DFT results

BiGeTe3 [P-31m] | r2SCAN+rVV10 | Bi-site Vzz: 7.87 ×10²¹ V/m² | ηQ(Bi): 0.00 | Bi quadrupolar coupling constant CQ (absolute value): 80.3 MHz | Bi NQR frequency ν_NQR (highest line): 13.4 MHz | Ge-site Vzz: -4.38 ×10²¹ V/m² | ηQ(Ge): 0.00
Zr6GaBi [Pm-3] | r2SCAN | Zr 4d projected DOS at the Fermi level (states/eV per Zr atom): 1.00 | Ga 4s projected DOS at the Fermi level (states/eV per Ga atom): 0.022 | Ga 4p projected DOS at the Fermi level (states/eV per Ga atom): 0.21 | Bi 6s projected DOS at the Fermi level (states/eV per Bi atom): 0.026 | Bi 6p projected DOS at the Fermi level (states/eV per Bi atom): 0.26
monoclinic InAtBr₂ [C2/m, #12] | r2SCAN+rVV10 | electron effective mass: 0.33 m₀
hexagonal Al₃Ga₂NiHf₃ [P-62m, #189] | r2SCAN | real permittivity ε′ at 633 nm: 9.5 | optical dielectric constant (imaginary part, 633 nm): 24
CeRh2Sn2 [P4/nmm] | r2SCAN | average volume per atom: 21.5 A^3/atom
monoclinic Cu₃Mg₉Sr [C2/m, #12] | r2SCAN | 450 nm reflectance: 74 % | 550 nm reflectance: 78 % | 633 nm reflectance: 78 % | 650 nm reflectance: 78 %
tetragonal Pt₃Sc₂Ca [P4/mmm, #123] | r2SCAN | bandgap calculated with spin–orbit coupling (SOC): 0.00 eV
Cs2AgIrCl6 [Fm-3m] | r2SCAN + spin-orbit coupling | SOC-induced valence-band spin splitting: 0.00 meV | linear spin-splitting coefficient for holes: 0.00 eV Å | conduction band spin-splitting energy: 0.00 meV | conduction band spin splitting parameter αc: 0.00 eV Å
monoclinic Cu₂Pt₂Fe [C2/m, #12] | r2SCAN | Drude plasma frequency: 5.43 eV | root-mean-square Fermi velocity: 6.12 ×10⁵ m/s | ρ·λ: 11.4 ×10⁻¹⁶ Ω m² | plasma frequency along the direction where it is lowest: 5.27 eV | max. plasma freq.: 5.55 eV | resistivity scaling figure of merit ρλ for the best axis: 10.3 ×10⁻¹⁶ Ω m²
tetragonal Pd₈Co [I4/mmm, #139] | r2SCAN | G: 64.9 GPa | Young's modulus (Y): 174 GPa | Poisson ratio (ν): 0.34 | density: 11.5 g cm⁻³ | bulk modulus: 182 GPa | universal anisotropy index A^U: 1.1
trigonal SnCuTlCl₆ [P-31c, #163] | r2SCAN+rVV10 | Bader partial charge averaged over Tl sites: 0.79 e | Bader partial charge averaged over Cu sites: 0.74 e | Bader partial charge averaged over Sn sites: 2.09 e | Bader partial charge averaged over Cl sites: -0.60 e
triclinic Co₂BaCsBr₈ [P-1, #2] | r2SCAN+U+rVV10 | E_above_hull: 112 meV/atom | density: 4.02 g cm⁻³
tetragonal IrRhBiO₆ [P4₂nm, #102] | r2SCAN | density: 9.31 g cm⁻³
half-Heusler MgNiSb [F-43m] | r2SCAN | Bader partial charge averaged over Mg sites: 1.60 e | Bader partial charge averaged over Ni sites: -0.90 e | Bader partial charge averaged over Sb sites: -0.69 e
rhombohedral Zn₁₅Rh₂Sr₂ [R-3m, #166] | r2SCAN | real permittivity ε′ at 633 nm: -12 | optical dielectric constant (imaginary part, 633 nm): 20
tetragonal Al₃Ir₄Mg [P4/mmm, #123] | r2SCAN | interband ε2 at 3 eV: 12 | interband ε2 at 5 eV: 7.4